rhombohedral Hf₂CrMn₃ [R-3m, No. 166]
functional: r²SCAN+rVV10
remark: doubtful: it includes the strain energy of another functional's geometry
ΔHf: -0.19 eV atom⁻¹

tetragonal ScPbO₂Cl [I4mm, No. 107]
functional: DFT-PBEsol
ΔHf: -2.22 eV atom⁻¹

Zr2AgIn [P4/mmm]
functional: OFR2
ΔHf: -0.23 eV atom⁻¹

Ag2AsS3 [Imm2]
functional: DFT-HSE06
remark: doubtful: it relaxed to a cell whose proportions differ from the given one's by over 8%
ΔHf: -0.13 eV atom⁻¹

tetragonal Hf₅Pt₃ [P-4m2, No. 115]
functional: DFT-PBEsol
ΔHf: -0.73 eV atom⁻¹

In2Al2P3Sb [R3m]
functional: DFT-r2SCAN
ΔHf: -0.42 eV atom⁻¹

tetragonal PrSF [P4/nmm, No. 129]
functional: DFT-PBEsol
ΔHf: -2.98 eV atom⁻¹

cubic La₆SnSiC₂ [Fm-3m, No. 225]
functional: DFT-r2SCAN
ΔHf: -0.52 eV atom⁻¹